Simulation summary

Compound, Space group, Case, Theory, Remark, Result
In1 P1, -, "slab model of the (110) surface, about 10 Å thick, with As for the outermost P", PBE+D4, -, calculated smallest direct gap 0.917 eV
Pd, Fm-3m, "(110) surface, 12.3 Å film", DFT-PBEsol, -, mean distance to the nearest neighbour 2.693 Å; distance between the film's outermost nuclei 10.80 Å; shortest distance between two atoms 2.670 Å
rock-salt NbC, -, "neutral vacancy on the C sublattice, 54-atom cell, C-rich", DFT-PBEsol, doubtful, formation energy 0.06 eV
Cd1 Cl2, P-4m2, "atomically thin sheet, 3 layers", r2SCAN+D3(BJ), -, electron effective mass 0.43 m_e
Ni1 Pd3 Pt2 Si3, Amm2, -, SevenNet-l3i5 (machine-learned potential), -, shear modulus (Hill average) 37.45 GPa; Young's modulus (Hill average) 105.5 GPa; highest zone-centre vibration of the computed cell 388.9 cm⁻¹; energy of mixing from Pd4Pt2Si3 and Ni4Pt2Si3 in the Amm2 structure -24.88 meV/atom; Poisson's ratio (Hill average) 0.408; longitudinal speed of sound in a polycrystal 4.651 km/s
Au1 Cu1 Sn2(010) surface, Imm2, 5.2 Å film, PET-MAD-S 1.6 (machine-learned potential), -, surface energy 0.98 J/m2
Al2NP, P3m1, "Ge substituting for Al (3-fold site), 1 in 18", DFT-PBE, -, lattice constant a 3.506 Å; lattice constant c 5.835 Å; mean distance from the doped site to its 3 nearest neighbours 2.452 Å; change in volume per atom 1.821 %
Ga3NAs2, Imm2, "(100) surface, 3.7 Å film", DFT-PBEsol, -, surface energy 0.50 J/m2